formula; space group; system; theory; remark; result
Co4PtNi; P-6m2; -; EAM (force field); without LO-TO splitting; maximum zone-center phonon frequency (no LO-TO splitting) 313 cm^-1
EuCuSF; P4/nmm; -1% uniaxial strain parallel to [001]; r²SCAN; -; "highest spin moment of any atom 6.563 μB; strain-induced change in total energy 0.319 meV atom⁻¹; uniaxial tensile stress (negative in compression) -0.718 GPa"
Cs2PdTe2; Immm; -; r²SCAN; -; harmonic average of the effective mass of holes over crystal directions 0.809 m_e
Ti5Al11; P4mm; -; HSEsol; -; mean density of states in a window of roughly ±0.4 eV centred on EF 0.306 states/eV per atom
GeBi2Sb2Te7; P-3m1; -2.25% uniaxial strain parallel to [11-20]; LDA; -; calculated direct band gap 0.175 eV
CsZrI3; P63/mmc; -; LDA; -; mean density of states in a window of roughly ±0.2 eV centred on EF 0.614 states/eV per atom
CoNiInSb; Pmma; -1.5% biaxial strain parallel to (100); r²SCAN; -; calculated Eg 0.00 eV
Re5FeCo4; P4/mmm; -; SevenNet-l3i5 (machine-learned potential); -; "single-crystal elastic constant C11 185.6 GPa; single-crystal elastic constant C12 252.5 GPa; single-crystal elastic constant C13 235.3 GPa; single-crystal elastic constant C33 577.1 GPa; single-crystal elastic constant C44 134.8 GPa"
Hf3Ta2WN6; P3m1; +3% uniaxial strain parallel to [11-20]; WC; -; mean density of states in a window of roughly ±0.4 eV centred on EF 0.340 states/eV per atom
Cs2PdCdBr6; I4/mmm; -; HSE; -; calculated Eg 2.19 eV
SrCaIrRh3; R3m; +3% biaxial strain in the (11-20) plane; r²SCAN; -; "c lattice constant 13.38 Å; volumetric mass density 9.178 g/cc; nearest-neighbor distance averaged over all atoms 2.814 Å; minimum distance from Ca to its nearest neighbors 3.108 Å; longest Ca bond length in the first coordination shell 3.383 Å; perpendicular strain ε⊥ along the (11-20) normal -2.808 %"
NbCo4Al3; I4/mmm; +1% biaxial strain parallel to (001); r²SCAN; -; perpendicular strain ε⊥ along the (001) normal -0.789 %
C24H16F4I2N2; P-1; -1.2% uniaxial strain parallel to [010]; HSE06+D3(BJ); doubtful: the cells may differ in a second way, such as a distortion that only some of them made, so their differences needn't come from the stated change; electron effective mass m* 3.97 m_e
Al5GaN5As; P1; -; GGA-PBEsol; -; electron effective mass m* 0.24 m_e
NiAgSn8; C222; -; LDA; -; mean density of states in a window of roughly ±0.2 eV centred on EF 0.442 states/eV per atom
LaRhSiP; P4/nmm; -; LDA; -; mean density of states in a window of roughly ±0.2 eV centred on EF 0.406 states/eV per atom